β-Al0.25Ga1.75O3/β-Al0.5In0.25Ga1.25O3 on β-Al0.25Ga1.75O3(−201) by a dielectric-dependent hybrid + spin-orbit coupling → electron barrier from the first layer into the second 0.0825 eV, calculated first layer's gap 5.31 eV, calculated second layer's gap 5.23 eV
film of Mg(0001) (P6₃/mmc) on Pd₄S(100) (P4̄2₁c) by r2SCAN+rVV10 → work of separation 3.32 J/m², shortest distance across 2.49 Å, contact potential -0.997 eV
a-AlPO₄ on a 4H-SiC substrate by r²SCAN (remark: a learned potential made the glass) → insulator density 2.14 g/cm³, insulator's optical permittivity 2.07
film of NbPd₃(001) (I4/mmm) on PrMg₂(100) (Fd3̄m) by r2SCAN+rVV10 → work of separation 2.93 J/m², shortest distance across 2.66 Å, contact potential 1.32 eV
film of Cu₃Ge(001) (Pmmn) on InSe(0001) (P6̄m2) by r2SCAN+rVV10 (remark: this method failed a lab check: work of separation) → work of separation 0.483 J/m²
1L-MgI₂/1L-PtSeS by r2SCAN+rVV10 with HSE06 band edges (remark: this method failed a lab check: barrier for holes) → hole barrier from the lower sheet into the upper 0.0776 eV
film of CrN(100) (Fm3̄m) on SiGe(110) (F4̄3m) by r2SCAN+rVV10 → work of separation 1.29 J/m², shortest distance across 2.49 Å, interface dipole -1.09 eV
C2/m TiO(001) on R-3m RbLaO2(0001) by r2SCAN+rVV10 with HSE06 band edges (remark: this method failed a lab check: a barrier's change between two metals on one substrate) → electron barrier 4.04 eV, hole barrier 0.705 eV
HfPdSn(110) (F4̄3m)/CuInS₂(110) (I4̄2d) by r2SCAN+rVV10 with HSE06 band edges → valence offset (film less substrate) 0.663 eV, conduction offset (film less substrate) 0.0556 eV
film of TiTe₂(0001) (P3̄m1) on ScAuSn(110) (F4̄3m) by r2SCAN+rVV10 (remark: this method failed a lab check: work of separation) → work of separation 0.957 J/m²
P63/mmc Nb2GaC(0001) on R3m BaTiO3(11-20) by r2SCAN+rVV10 → shortest distance across 2.14 Å, interface dipole 1.15 eV
Pm-3n Nb3Ge(111) on Fm-3m Co2MnSn(111) by r2SCAN+rVV10 → work of separation 5.37 J/m², shortest distance across 2.43 Å, contact potential -0.440 eV
Al(111) (Fm3̄m)/Te₂O₅(001) (P2₁) contact by r2SCAN+rVV10 with HSE06 band edges (remark: this method failed a lab check: a barrier's change between two metals on one substrate) → electron barrier 1.06 eV, hole barrier 2.28 eV
Pnma PtSi(100) on P21212 As2SO6(001) by r2SCAN+rVV10 → shortest distance across 1.81 Å, interface dipole 0.860 eV
film of Zr₃Al₃C₅(0001) (P6₃/mmc) on SrBi₂Ta₂O₉(100) (Cmc2₁), lattice match 2 by r2SCAN+rVV10 (remark: this method failed a lab check: work of separation) → work of separation 3.31 J/m²
Cu2WS4 on WSeS by r2SCAN+rVV10 → binding energy 14.4 meV/Å², spacing 3.29 Å, interface dipole 0.0105 eV
Cu₃NbSe₄(110) (P4̄3m)/SrTiO₃(110) (Pm3̄m), lattice match 2 by r2SCAN+rVV10 with HSE06 band edges → valence offset (film less substrate) 2.04 eV, conduction offset (film less substrate) 0.848 eV
PtSe2 on WS2 by HSE06 with r2SCAN's spin-orbit shift → calculated lower sheet's gap 2.04 eV, calculated upper sheet's gap 1.74 eV
Fe5Ir3 in P4/mmm by r²SCAN → shear modulus 82 GPa, Young's modulus 219 GPa
P63/mmc Zr3Al3C5(0001) on I-42d MgSiAs2(100) by r2SCAN+rVV10 with HSE06 band edges (remark: this method failed a lab check: a barrier's change between two metals on one substrate) → electron barrier 0.460 eV, hole barrier 1.30 eV
Pm-3m TbMg(110) on Fm-3m PbSe(110) by r2SCAN+rVV10 → shortest distance across 2.58 Å, interface dipole -0.434 eV
film of NdN(100) (Fm3̄m) on Si₃Ge(110) (P4̄m2) [diamond structure (100)] by r2SCAN+rVV10 → work of separation 1.50 J/m², shortest distance across 1.75 Å, interface dipole -2.36 eV
Ba–CdS(0001) interface by r²SCAN → interface energy -4.77 J/m²
TiGa₃(001) (I4/mmm)/TbN(100) (Fm3̄m) contact by r2SCAN+rVV10 with HSE06 band edges (remark: this method failed a lab check: a barrier's change between two metals on one substrate; 4f levels left out) → electron barrier -0.346 eV, hole barrier 1.07 eV